Computed values

## one Al atom on free-standing monolayer 1H-MoTe2 with O in place of one Te of the upper face
HSE06+rVV10 on r²SCAN+rVV10 geometries results
remark: not checked against measurements
barrier to pass through the sheet from where it lands (from above): 2.58 eV
barrier to pass through the sheet from where it lands (from below): 1.47 eV

## one Ta atom on free-standing pristine monolayer 1T-HfSe2
rev-vdW-DF2 on r²SCAN+rVV10 geometries results
remark: not checked against measurements
barrier to pass through the sheet from where it lands: 1.30 eV

## one Mg atom on free-standing monolayer InSe with one Se vacancy in the upper face
rev-vdW-DF2 on r²SCAN+rVV10 geometries results
remark: not checked against measurements; a trap on the path costs more to leave; from below, a trap on the path costs more to leave; leaving the opening costs more
barrier to pass through the sheet from where it lands (from above): 0.64 eV
barrier to pass through the sheet from where it lands (from below): 0.87 eV

## one K atom on free-standing pristine monolayer 1H-MoTe2
RPBE on r²SCAN+rVV10 geometries results
remark: not checked against measurements
barrier to pass through the sheet from where it lands: 5.59 eV

## one Pt adatom on freestanding monolayer h-BN with a ring vacancy of six atoms
r²SCAN+rVV10 results
remark: not checked against measurements; the atom falls into the opening, which then holds it; leaving the opening costs more
barrier to pass through the sheet from where it lands: 0.00 eV

## Co single atom on pristine 1T-phase PtSe₂ monolayer, free-standing
RPBE on r²SCAN+rVV10 geometries results
remark: not checked against measurements
barrier to pass through the sheet from where it lands: 0.88 eV
barrier to pass through the sheet from its deepest site: 1.02 eV

## Rh adatom on free-standing graphene with a divacancy having 4 edge C atoms substituted by O
rev-vdW-DF2 on r²SCAN+rVV10 geometries results
remark: not checked against measurements
barrier to pass through the sheet from where it lands: 1.68 eV
barrier to pass through the sheet from its deepest site: 1.57 eV

## Cs single atom on pristine 1T-phase TiS₂ monolayer, free-standing
RPBE on r²SCAN+rVV10 geometries results
remark: not checked against measurements
barrier to pass through the sheet from where it lands: 7.32 eV

## Au on free-standing graphene with a 21.8° tilt GB (5-7 defects)
HSE06+rVV10 on r²SCAN+rVV10 geometries results
remark: not checked against measurements
barrier to pass through the sheet from where it lands: 7.39 eV

## one F atom on free-standing monolayer h-BN with a four-atom hole (one N and its three neighbours) whose 6 rim atoms are replaced by O
HSE06-D3(BJ) on r²SCAN+rVV10 geometries results
remark: r2SCAN+rVV10 missed the one such barrier measured; partly strain, at r2SCAN+rVV10's lattice constant
barrier to pass through the sheet from where it lands: 1.49 eV
energy relative to the free atom (at the transition state for passing through): 0.11 eV
energy relative to ½ F2 (at the transition state for passing through): 0.87 eV
energy relative to an adatom on the pristine sheet (at the transition state for passing through): 1.20 eV

## one Ir atom on free-standing nanoporous graphene with a H-terminated one-ring pore (6 C atoms removed, 6 rim atoms each bonded to one H)
r²SCAN+rVV10 results
remark: not checked against measurements; a trap on the path costs more to leave; leaving the opening costs more
barrier to pass through the sheet from where it lands: 0.41 eV

## single Hf atom on freestanding 1T-SnS₂ monolayer with one S vacancy in the top S layer
rev-vdW-DF2 on r²SCAN+rVV10 geometries results
remark: not checked against measurements; may not be converged; a trap on the path costs more to leave; from below, a trap on the path costs more to leave; the highest hop lies on one face, not in the crossing
barrier to pass through the sheet from where it lands (from above): 0.54 eV
barrier to pass through the sheet from where it lands (from below): 1.48 eV

## single Zr atom on free-standing monolayer 1H-MoS₂ with one S of the top layer substituted by O
RPBE on r²SCAN+rVV10 geometries results
remark: not checked against measurements; from below, a trap on the path costs more to leave; assumes that the spin changes freely
barrier to pass through the sheet from where it lands (from above): 3.15 eV
barrier to pass through the sheet from where it lands (from below): 2.01 eV

## Al adatom on free-standing graphene with a divacancy having 4 edge C atoms substituted by O
HSE06+rVV10 on r²SCAN+rVV10 geometries results
remark: not checked against measurements; a trap on the path costs more to leave
barrier to pass through the sheet from where it lands: 1.34 eV

## Sb adatom on free-standing graphene with a divacancy having 4 edge C atoms substituted by O
RPBE on r²SCAN+rVV10 geometries results
remark: not checked against measurements; assumes that the spin changes freely
barrier to pass through the sheet from where it lands: 2.03 eV

## single Ag atom on suspended 1H-MoS₂ monolayer with a 21.8° 5-7 tilt grain boundary having S-S bonds
RPBE on r²SCAN+rVV10 geometries results
remark: not checked against measurements; the path didn't fully converge; assumes that the spin changes freely
barrier to pass through the sheet from where it lands: 1.44 eV

## single K adatom on a free-standing h-BN monolayer containing a single N vacancy
HSE06+rVV10 on r²SCAN+rVV10 geometries results
remark: not checked against measurements
barrier to pass through the sheet from where it lands (from above): 7.72 eV
barrier to pass through the sheet from where it lands (from below): 7.72 eV

## isolated Ru atom on substrate-free 1H-MoS₂ single layer with two side-by-side through-thickness S divacancies
rev-vdW-DF2 on r²SCAN+rVV10 geometries results
remark: not checked against measurements; assumes that the spin changes freely; leaving the opening costs more
barrier to pass through the sheet from where it lands: 1.23 eV

## one Au atom on suspended single-layer 1H-WS₂ with two vertically aligned S vacancies, one per face
HSE06+rVV10 on r²SCAN+rVV10 geometries results
remark: not checked against measurements
barrier to pass through the sheet from where it lands: 3.95 eV

## single tin atom on free-standing graphene with a divacancy whose 4 rim atoms alternate N, O, N, ...
r²SCAN+rVV10 results
remark: not checked against measurements
barrier to pass through the sheet from where it lands: 2.17 eV

## one Au atom on free-standing monolayer h-BN with a single B vacancy whose 3 rim atoms are replaced by O
rev-vdW-DF2 on r²SCAN+rVV10 geometries results
remark: not checked against measurements
barrier to pass through the sheet from where it lands: 3.27 eV

## single Fe atom on suspended 1H-MoS₂ monolayer with a 21.8° 5-7 tilt grain boundary having Mo-Mo bonds
RPBE on r²SCAN+rVV10 geometries results
remark: not checked against measurements; leaving the opening costs more
barrier to pass through the sheet from where it lands: 0.91 eV

## one Ni atom on substrate-free monolayer 1H-MoS₂ with one vacant Mo site
RPBE on r²SCAN+rVV10 geometries results
remark: not checked against measurements; leaving the opening costs more
barrier to pass through the sheet from where it lands: 0.12 eV

## one Ru atom on free-standing pristine graphene, at 6% biaxial tension
rev-vdW-DF2 on r²SCAN+rVV10 geometries results
remark: not checked against measurements
barrier to pass through the sheet from where it lands: 3.57 eV